Simulation summary

hydroxylated (101) face of α-cristobalite SiO₂ with 4.9 OH nm⁻² present as single silanols, band of the O-H stretch of OH bonded to B (one mode per cell) at the reacting site before the step B-O-H* + Hf(NMe2)4 → B-O-Hf(NMe2)3* + HNMe2 (earlier: BCl3 binds at O-H and loses Cl as HCl, then H2O replaces the grafted group's Cl with OH, releasing HCl (twice)), 1.6 nm² supercell by rev-vdW-DF2 → average bond length for the stretching mode 0.973 angstrom
MgO [Fm-3m], B on Mg's site next to Ga on Mg's site, charge +1, spin 1/2, about Cs symmetry, nucleus: O with 1 Ga at 1.96 Å and 4 Mg at 1.99 to 2.12 Å, 2.76 Å from the atom with the most spin, mean of 2 alike by PBEsol on HSE06 geometries (remark: this charge is never the stable one) → ¹⁷O A_iso -57.4 MHz, anisotropic part b of the ¹⁷O hyperfine interaction (A∥ = a_iso + 2b) -4.15 MHz, ¹⁷O quadrupole coupling constant -3.57 MHz, Voronoi atomic spin population ρ 0.041 electrons
beta-trisilicon tetranitride, Hf–O defect pair (Hf_Si–Oᵢ), total spin moment of 1 μB in the -1 charge state and 0 μB in the -2 charge state, with a metastable structure in the -2 charge state by r²SCAN (remark: one charge is never the lowest (negative U)) → mass-weighted displacement ΔQ between charge states -1 and -2 2.94 amu^½ Å, largest atom displacement on changing charge state, -1/-2 0.26 angstrom
reaction Mo(CH2CHCH2)Cp(CO)2* → Mo(CH2CHCH2)Cp(CO)* + CO* on Mo(321) precovered with 1.8 CH2CHCH2 per nm², 1.67 nm² surface supercell by harmonic transition-state theory on optB88-vdW//rev-vdW-DF2 (remark: the same calculation in rev-vdW-DF2 missed its lab check on clean surfaces' barriers; the layer rearranges into a higher form than its reference, and a lower one may exist; the search may have missed a lower arrangement of the layer; may be too fast, as any rise to the separated fragments isn't counted) → log₁₀ of the reaction probability per gas-surface collision at 300 °C, without blocking by the layer 0.0
monoclinic hafnium(IV) oxide [P2₁/c], Lu–Lu defect pair (Lu_Hf–Lu_Hf), total spin moment of 1 μB in the -1 charge state and 0 μB in the -2 charge state, with a metastable structure in the -1 charge state by HISS (remark: one charge is never the lowest (negative U); the pair isn't bound at some charges) → mass-weighted displacement ΔQ between charge states -1 and -2 3.77 amu^½ Å, largest atom displacement on changing charge state, -1/-2 0.18 angstrom
2H-MoTe2 (P63/mmc) with Nb on 4.17% of the Mo sites (5.4×10²⁰ cm⁻³), bulk layered crystal, periodic array of neutral dopants, at the undoped r2SCAN+rVV10 lattice, no spin-orbit coupling by HSE06 on r2SCAN+rVV10 geometries (remark: this method missed its lab check) → theoretical change in Eg with doping (host-like valence edge to host-like conduction edge) -0.046 eV
a-In–Ga–Zn–O with cation ratio In:Ga:Zn = 10:1:1, O atom (bonded to 2 In and 1 Ga; 3.84 Å from the defect) at an O vacancy holding one H (charge -1; as H on metal; the missing O was bonded to 4 In; nearest metals In at 2.0 Å, In at 2.4 Å, Zn at 2.6 Å, In at 2.8 Å and In at 2.8 Å) by HSE06 on r2SCAN geometries (remark: such values missed their lab check; a learned potential made the glass; it may ionize in a larger cell; metals trap two of the electrons, and in HSE06 such forms are almost never as stable as charge +1; includes a lasting rearrangement of the glass) → electric quadrupole coupling constant C_Q of the O-17 nucleus 5.43 MHz
bare AlN(10-10), ordered monolayer of the alcohol C4H10O (R-OH → RO* + H*, R = butyl, H* on a surface anion), 4.32 molecules per nm², 2 per cell by rev-vdW-DF2 (remark: this kind of calculation missed its lab check; such tilts were far too large) → average inclination of the tails to the substrate normal 49 deg
dimerized Si(100) (2×1) with a monolayer of H, one on each dimer atom, surface Si atom (bonded to H and 2 Si, and to N of the adsorbate; 0.1 Å above the adsorbate-free surface's top heavy atom) beside intact adsorbed NH2, coverage = 0.85/nm2 by r2SCAN+rVV10 (remark: at best metastable, as a reacted form is lower; a bond of the surface opens) → bond length d(Si-H) 1.51 angstrom, d_Si-Si 2.35 angstrom, silicon–nitrogen bond distance to the adsorbate 1.73 angstrom
a-Al₂O₃ with OH coverage of 7.2 nm⁻², C atom (in a molecule with no bond to the surface; bonded to 2 F and C; one of 2 alike) of intact adsorbed hexafluorobutadiene, coverage = 0.90/nm2 by r2SCAN on r2SCAN+rVV10 geometries (remark: one small patch, and a learned potential made the glass; the surface is metastable, as it has a lower form) → ground-state Bader charge of C 1.09 e, QTAIM charge of C in the presence of the core hole, including the hole's charge 0.31 e, increase in the adsorbate's Bader electron population with the core hole (an overestimate of the charge transfer) 0.08, CLS_max − CLS_min for C 1s over like atoms (initial state) 0.14 eV
Ta₃N₅ glass, reaction Ta-N + NH3 → Ta-NH2 + H-N of one molecule with one Ta-N bond, at one 2.2 Å bond selected for low transition-state and product energies, attacked Ta coordinated by 6 N, leaving N by 3 Ta, Ta–N–Ta angles of 94° and 172° to the breaking bond by r2SCAN on r2SCAN+rVV10 geometries (remark: barely checked against measurements; a learned potential made the glass; other bonds change too; probably about 0.2 eV too low, to judge by coupled cluster on molecules; the search is unsure in glasses with a metal; the attacked bond doesn't fully break) → transition-state energy relative to the gas-phase molecule and pristine glass 0.93 eV
Ti2AlC [P63/mmc], V migration by the interstitial mechanism by optB86b-vdW on r2SCAN geometries (remark: not checked against measurements) → in-plane migration barrier, (001) plane 0.42 eV, upper-bound activation energy for migration in three dimensions 4.75 eV, solution energy at the highest saddle point, relative to bulk V 2.61 eV
Al(CH₃)₃ adsorbed on the Rh(211) surface precovered with 7.5 × 10^14 CH₃/cm², 1.07 nm² surface supercell by rev-vdW-DF2 (remark: this method missed its lab check on clean surfaces; an adsorbed state may be short-lived; it may split as it lands; it binds differently on the clean surface) → ΔE_ads relative to the clean surface (positive = weaker adsorption) 1.88 eV
amorphous In-Zn oxide (In:Zn = 1:2), O atom (bonded to 2 In and 1 Zn; to 2 In and 2 Zn without the defect; 3.93 Å from the defect) at an O vacancy (charge 0; the missing O was bonded to 2 In and 1 Zn; nearest metals Zn at 1.6 Å, In at 1.7 Å, In at 1.8 Å, In at 3.3 Å and Zn at 3.6 Å) by r²SCAN (remark: such values missed their lab check; a learned potential made the glass) → electric quadrupole coupling constant C_Q of the O-17 nucleus 4.19 MHz, quadrupole asymmetry parameter η 0.84
hydroxylated wurtzite ZnO(0001) (5.6 bridging OH/nm²), C atom (in C2H6InO; bonded to 2 H, C and In) of the adsorbed product of the step O-InEt2* + H2O → O-InEt(OH)* + C2H6 (earlier: InEt3 binds at O-H and loses Et as C2H6), coverage = 0.92/nm2 by r2SCAN+rVV10 (remark: the slab has an unscreened polarization field; the product may have lower forms) → bond length d(C-H) 1.09 angstrom, d_C-C 1.53 angstrom, bond length d(C-In) 2.16 angstrom, perpendicular height above the outermost heavy atom of the adsorbate-free substrate 3.6 angstrom
the reaction Al(C2H5)2Cl* → Al(C2H5)Cl* + C2H5* on Al/Cu-terminated η2-CuAl(001) (axes b < c < a) by harmonic transition-state theory on optB88-vdW//rev-vdW-DF2 (remark: the same calculation in rev-vdW-DF2 missed its lab check on barriers; no saddle was found on the path) → log10(k1/s⁻¹), forward step, T = 200 °C 12.6, log10(k1/s⁻¹), forward step, T = 300 °C 12.8, log10(k1/s⁻¹), forward step, T = 400 °C 13.0, log10 of the reverse rate constant in s⁻¹ at 300 °C, per site at unit coverages 9.9, reactive sticking coefficient at 300 °C (log10) 0.0
substitutional F at the O site in amorphous Ga₂O₃ by DD-PBE0 (remark: a learned potential made the glass; not checked against measurements; a lower hop is often missed; one hop doesn't show how mobile it is) → σ(Em,min) over sites, F single hop, q = +1 0.65 eV
aqueous cleavage of the Si-N bond of SiCl(OH)2-NHSiH3 (a cluster model of nitride with leftover Cl) by F⁻ with NH4⁺, explicit solvation by 3 extra waters, 1 molar etchant in preassociated form, associative channel by LC-ωPBE-D3(BJ)/SMD//B3LYP-D4 (remark: this method missed its lab check) → Gibbs energy ΔG at 25 °C of the third intermediate (an adduct) referenced to infinitely separated reactants 18.7 kJ/mol, free energy of the Si–N bond-breaking transition state TS4 relative to the isolated reactants at 25 °C 29.5 kJ/mol, ΔGPC relative to isolated reactants (T = 25 °C) -9.2 kJ/mol
clean Ru(0001), N atom (in C8H24N4Ta; bonded to 2 C and Ta, and to Ru of the surface; one of 3 alike) of the adsorbed product of the step Ta(NMe2)5 → Ta(NMe2)4* + NMe2*, coverage = 0.99/nm2 by r2SCAN ΔSCF on r2SCAN+rVV10 geometries (remark: not checked against measurements; the product may have lower forms) → core-level N 1s binding-energy shift (relative to N bonded to 2 C and Ta in gaseous Ta(NMe2)5, a mean over 5 such atoms, after adding the adsorbate-free surface's work function) 1.22 eV, initial-state part of the N 1s shift (relative to N bonded to 2 C and Ta in gaseous Ta(NMe2)5, a mean over 5 such atoms, after adding the adsorbate-free surface's work function) 3.38 eV, final-state (screening) part of the N 1s shift (relative to N bonded to 2 C and Ta in gaseous Ta(NMe2)5, a mean over 5 such atoms, after adding the adsorbate-free surface's work function) -2.16 eV
cubic Y2O3 [Ia-3], F on O's site next to Ge on Y's site, charge -2, on the Y site with 6 O at 2.25 to 2.33 Å, atom: Ge with 2 O at 1.96 to 1.99 Å, part of the defect by PBEsol ΔSCF on r2SCAN geometries (remark: such values missed their lab check) → Ge 2p core-level shift with respect to Ge_Y in the +1 charge state -3.39 eV
titanium diboride [P6/mmm], Nb substituting for Ti by RPBE on r2SCAN geometries (remark: not checked against measurements; may not be converged with the cell's size) → solution energy of Nb relative to bulk Nb and bulk Ti 0.70 eV
single Ne atom on free-standing monolayer 1H-MoS₂ with two S vacancies, one per face, as close together as possible by rev-vdW-DF2 on r2SCAN+rVV10 geometries (remark: r2SCAN+rVV10 missed its lab check on the few such cases measured) → E_ads (physisorption, negative = bound) -0.052 eV
clean TiN(100), reaction GaMe3 → GaMe2* + Me* (dissociative adsorption), surface cell area 1.16 nm² by r2SCAN+rVV10 (remark: not checked against measurements; its electronic state is in doubt) → adsorption energy prior to reaction, negative for binding -1.57 eV, overall reaction energy, from the separated reactants to the product -0.91 eV
H-passivated Si(001)-2×1, reaction GeCl4(g) + H* → GeCl3* + HCl(g) (exchange with a surface group; the two bonds swap partners) at a surface Ge atom next to Ge, 2.36 nm² surface cell by rev-vdW-DF2//r2SCAN+rVV10 (remark: not checked against measurements) → adsorption energy prior to reaction (negative values indicate binding) -0.34 eV, reaction energy after byproduct desorption, relative to the separated reactants -0.54 eV